Computed values

iridium thermal ALD on the Ir(111) surface by alternating Ir(CH2CHCH2)(CO)3 and N2H4 pulses, doses: 10 Pa for 2 s then 100 Pa for 10 s, with 5 s purges by a mean-field microkinetic model on r²SCAN+rVV10//rev-vdW-DF2 (worse than guessing on published processes) (remark: this model missed its lab check; the model has no sink for the precursor's carbon, so any that stays limits growth; self-limited growth; growth that counts as self-limited may still rise with the dose) => net Ir growth per cycle at 300 °C 8.4 atoms/nm²
Si-H oxidation in Si(SiH3)(OH)2-H by H2O2 with HCl in water (Si cluster model), 3 further explicit waters, etchant at 1 mol/L, its parts already together, multistep oxidation by ωB97M-V/C-PCM//B3LYP-D4 (remark: this method missed its lab check; the change with temperature is unreliable) => log10 of the pseudo-first-order Eyring rate constant per bond in s⁻¹ at 80 °C and 1 mol/L preassociated etchant -3.9
bare monoclinic ZrO2(-111), surface Zr atom (bonded to 6 O, and to F of the adsorbate; 0.9 Å below the adsorbate-free surface's top heavy atom; one of 3 alike) beside reacted SF4 (split into F3S (on O and Zr) and F (on Zr)), coverage 0.75 per nm² by r²SCAN ΔSCF on r²SCAN+rVV10 geometries (remark: its lab check passed, but had no case like this; other products may be lower; less sure for a transition metal in a compound) => Zr 3d5/2 binding energy shift relative to the substrate peak 0.08 eV, initial-state Zr 3d5/2 chemical shift referenced to the substrate signal -0.09 eV, ΔBE_final(Zr 3d5/2) vs. substrate peak 0.17 eV
the reaction NiCp(NO)* → Ni(cyclo[CCHCHCHCH])(NO)* + H* on Al/Ni-terminated NiAl(110) precovered with 6.4 CH3 per nm², 0.94 nm² cell by RPBE//rev-vdW-DF2 (remark: the layer rearranges into a higher form than its reference, and a lower one may exist; the reactant is unbound in this method, so this means little) => E_TS − E_IS, with the adsorbed reactant as initial state 2.74 eV
Si(001)-2×1 surface terminated by a top layer of Ge, otherwise free of adsorbates, reaction BCl* → B* + Cl* (decomposition of an adsorbed fragment; the group's Cl moves to a surface Ge atom that is two bonds from its site) bridging the two atoms of one dimer (Ge and Ge), 2.36 nm² cell by HSE06-D3(BJ)//r²SCAN+rVV10 (remark: not checked against measurements; the reference surface isn't in its lowest form) => reaction energy (to the product, at the best site found) 0.15 eV
first intermediate of Si-N bond cleavage by HF2⁻ in the silicon nitride cluster model SiF3-NHSiH3 in aqueous solution, 4 further explicit waters, etchant at 1 mol/L, associative path; at this point: adduct by B3LYP-D4/C-PCM => silicon–nitrogen separation along the bond to the leaving group 1.730 Å
alpha-Al2O3, La dopant on an Al site paired with a Mg dopant on an Al site, charge 0, spin 1/2, about C1 symmetry, nucleus: O with 2 Al at 1.87 to 1.92 Å, 1 Mg at 2.00 Å, 1 O at 2.12 Å and 1 La at 2.18 Å, 2.12 Å from the atom with the most spin by r²SCAN on HSE06 geometries => oxygen-17 quadrupole coupling constant (QCC) -6.02 MHz, atomic spin population (Voronoi partitioning) 0.383 electrons
hydroxylated α-cristobalite SiO2(101) (4.9 OH/nm², single silanols), etch step (*O)3Si(SH) + HF(g) + H2O(g) → (*O)3SiF + H2O(g) + H2S(g) (HF replacing SH, with H2O as the proton's relay), 1.63 nm² cell by r²SCAN+rVV10 (remark: not checked against measurements) => total adsorption energy of the two co-adsorbed reactants (negative for exothermic adsorption) -1.41 eV
monoclinic HfO2 [No. 14], Al dopant on a Hf site paired with a Ta dopant on a Hf site, charge -1, spin 1/2, about C1 symmetry by DD-PBE0 on HSE06 geometries => net unpaired spin on all aluminum atoms combined 0.00 electrons, net unpaired spin on all hafnium atoms combined 0.10 electrons, net unpaired spin on all oxygen atoms combined 0.26 electrons, net unpaired spin on all tantalum atoms combined 0.65 electrons
H-decorated V_Ga near the SiO2/polar-face GaN interface, 3.3 Å into the GaN from interface 1, the Ga face, (0001), of GaN against SiO2 by HISS (remark: one site in one model; not checked against measurements) => passivation reaction energy relative to H2 molecules, with the Fermi level at GaN midgap (negative if exothermic) -2.70 eV
HfS2 (P-3m1) with Br on 5.56% of the S sites (1.7×10²¹ cm⁻³), bulk layered crystal, periodic array of neutral dopants, at the undoped r2SCAN+rVV10 lattice, no spin-orbit coupling by r²SCAN on r²SCAN+rVV10 geometries (remark: not checked against measurements) => zone-folding-corrected Fermi velocity ratio v_F(doped)/v_F(undoped band) 0.95, Bloch spectral weight of the unfolded band at the Fermi level E_F 96 %, Br character of the band at the Fermi surface 0.7 %, contribution of the replaced host atom to the band at the Fermi surface before doping 1.4 %
In-Ga-Zn oxide (amorphous, 1:2:1 metal atomic ratio), O atom (bonded to 3 Ga; 3.17 Å from the defect) at an O vacancy (charge +2; the missing O was bonded to 2 Ga and 1 Zn; nearest metals Zn at 2.1 Å, Ga at 2.3 Å, Ga at 2.9 Å, Ga at 3.0 Å and Zn at 3.7 Å) by r²SCAN (remark: not checked against measurements; a learned potential made the glass; without the cell's charged background, about 0.2 eV higher per unit of positive charge; with the core hole its sign may differ) => initial-state O 1s core-level shift (CLS) from the mean O binding energy in the defect-free film -0.24 eV, initial-state O 1s core-level shift (CLS) from the same atom's binding energy in the pristine structure -0.10 eV
Si vacancy near the SiO2/SiC (4H) interface on the polar faces, structure model 4, 1.3 Å into the 4H-SiC from interface 2, the C face, (000-1), of 4H-SiC against SiO2, at a site bonded to 4 C by HSE06 (remark: one site in one model; one charge is only metastable; this method missed its lab check; includes rebonding) => vertical (-4 → -3) level relative to the valence band maximum of 4H-SiC 3.55 eV, reorganisation energy released in charge state -3 after vertical charge transition from -4 0.92 eV, ΔQ (-3/-4) 4.4 amu^½ Å
aqueous-phase reaction of H2O with SiH2(SiH3)-SiH3 (Si cluster model) that breaks the Si-Si bond, no further explicit waters, etchant at 1 mol/L, direct path with no adduct by DLPNO-CCSD(T)/CBS//B3LYP-D4 plus ωB97M-V/SMD solvation (remark: this method missed its lab check) => Gibbs free energy barrier at 25 °C (largest rise from the reactants or any preceding minimum) 189.3 kJ mol⁻¹, log₁₀(k_TST/s⁻¹) per bond (pure H₂O, 25 °C) -20.4
aqueous Si(OSiH3)F2-OSiH3 + F⁻ reaction (Si–O cleavage, SiO2 cluster model), 2 further explicit waters, etchant at 1 mol/L, associative path by ωB97M-V/C-PCM//B3LYP-D4 (remark: this method missed its lab check) => Gibbs free energy barrier at 25 °C (largest rise from the reactants or any preceding minimum) 62.2 kJ mol⁻¹, decadic logarithm of the Eyring–Polanyi rate per bond in s⁻¹ at 25 °C with etchant at 1 mol dm⁻³ 1.9
c-BN, C dopant on a N site paired with a C dopant on a N site, in its lowest form at each charge by HSE06 (remark: not checked against measurements) => formation energy change ΔE_form at the VBM for defect charge +1 and a -1.5% hydrostatic change in cell volume 170 meV, formation energy change ΔE_form at the VBM for defect charge +1 and a +1.5% hydrostatic change in cell volume -174 meV, E_form(ε = +1%) − E_form(ε = 0), uniaxial σ ∥ [110], q = +1, E_F = E_V, lowest-energy orientation -78 meV
Ge–S bond oxidation in GeH2(OH)-SGeH3 (GeS2 cluster model) by aqueous H2O2, 3 further explicit waters, etchant at 1 mol/L, a second alternative to the lowest path found, multistep oxidation by ωB97M-V/C-PCM//B3LYP-D4 (remark: this method missed its lab check; rough, as a constrained structure stands in for a saddle; probably too high, as this functional overestimates saddles with a long O-O bond) => Gibbs free energy barrier at 25 °C (largest rise from the reactants or any preceding minimum) 160.0 kJ mol⁻¹
lone Br atom on free-standing monolayer h-BN with a four-atom defect hole consisting of one N site and its three neighbouring sites, at its deepest site by RPBE-D3(0) on r²SCAN+rVV10 geometries (remark: bonds of the sheet break open) => magnetic moment from the integrated net spin density 1 μ_B, magnitude of the largest atomic moment opposing the main one, in its PAW sphere 0.34 μ_B, magnitude of the largest atomic moment in its PAW sphere 0.54 μ_B
SiH(OH)2-SiH3 silicon model cluster with its Si-Si bond oxidized by CH3C(O)OOH + HF in aqueous solution, 3 further explicit waters, etchant at 1 mol/L, its parts already together, multistep oxidation by LC-ωPBE-D3(BJ)/SMD//B3LYP-D4 (remark: this method missed its lab check) => Gibbs free energy of the reactant complex relative to the separated reactants at 25 °C 13.7 kJ mol⁻¹, ΔG for forming the first intermediate, an adduct, from the separate reactants at 25 °C 65.1 kJ mol⁻¹, relative free energy at 25 °C of the adduct formed as the second intermediate, with the sum of the isolated reactants set to zero 36.4 kJ mol⁻¹, Gibbs energy of the third transition state relative to the separated reactants (2 Si-O bonds form, Si-Si breaks and O-O breaks, 25 °C) 85.5 kJ/mol, ΔG of the product complex vs. separated reactants (25 °C) -526.4 kJ mol⁻¹
a rearranged form of hydroxylated tetragonal SrTiO3(001), SrO-ended, with OH that bridge two Sr and lattice OH, after replacing 6.6 OH per nm² by F, 1.21 nm² cell by r²SCAN+rVV10 => mean Bader charge per added fluorine atom bonded to 2 Sr -0.85 e, mean F-Sr bond length for added F bonded to 2 Sr 2.338 Å
O-substituted BAs (F-43m, As-site dopant fraction 3.12%, dopant concentration 1.1×10²¹ cm⁻³), periodic array of neutral dopants, at the undoped r2SCAN lattice, site symmetry mm2, no spin-orbit coupling by r²SCAN (remark: not checked against measurements; another form is close in energy, and other methods may prefer it) => computed centre of gravity of the minority-spin impurity band in the band gap above the top of the valence band 1.24 eV, computed E_min − E_V for the minority-spin impurity band in the band gap 0.91 eV, computed upper edge of the minority-spin impurity band in the gap, measured from the valence band maximum 1.41 eV, band filling of the minority-spin impurity states in the gap 0.0 %, percentage oxygen character of the dopant-induced in-gap band in the minority spin channel 5 %, degree of localisation of the minority-spin in-gap impurity band on the atoms neighbouring O 41 %
the aqueous conversion of [WCl(OH)4(H2O)]⁻ (octahedral, triplet) to [WCl(OH)4]⁻ (trigonal bipyramidal, triplet), balanced by liquid water by r²SCAN-D4/SMD//B3LYP-D4 with no outer waters (remark: not checked against measurements) => change in standard Gibbs free energy at 25 °C -1.9 kJ mol⁻¹
GaN, B dopant on a Ga site paired with a Mg dopant on a Ga site, charge 0, spin 1/2, about C1 symmetry, nucleus: Ga with 4 N at 1.88 to 1.95 Å, 1.94 Å from the atom with the most spin by DD-PBE0 on HSE06 geometries (remark: the isotropic part lacks core polarization) => ⁶⁹Ga isotropic hyperfine coupling -91.0 MHz, axial hyperfine coupling constant b of ⁶⁹Ga (with A∥ = a + 2b) 1.06 MHz
gas-phase dissociative ionization e⁻ + YCl3(PMe3) → YCl3 + PMe3⁺ + 2 e⁻ by ωB97M-V//ωB97X-D3(BJ) (remark: not checked against measurements) => reaction threshold energy from thermochemistry at 0 K 9.23 eV